Computed values

[r²SCAN] a-InGaZnO4 at a low density of 4.75 g/cm³, Ga atom (bonded to 4 O; 3.34 Å from the defect) at interstitial H (charge +1; as a hydroxyl; nearest metals In at 2.5 Å, In at 2.5 Å, Zn at 2.6 Å, In at 2.7 Å and In at 2.7 Å) (remark: such values missed their lab check; a learned potential made the glass): quadrupole coupling C_Q of ⁷¹Ga = -10.4 MHz, field-gradient asymmetry η = 0.74
[r²SCAN] amorphous Ga2O3, Ga atom (neighbours O at 1.83, 1.88 and 1.88 Å; H at 1.52 Å; nearest metal Ga at 3.03 Å; 1.52 Å from the defect) at interstitial H (charge -1; as H on metal; nearest metals Ga at 1.5 Å, Ga at 2.9 Å, Ga at 2.9 Å, Ga at 3.0 Å and Ga at 3.0 Å) (remark: such values missed their lab check; a learned potential made the glass; usually not the lowest form at this charge; includes a lasting rearrangement of the glass): quadrupole coupling C_Q of ⁷¹Ga = -28.9 MHz, field-gradient asymmetry η = 0.08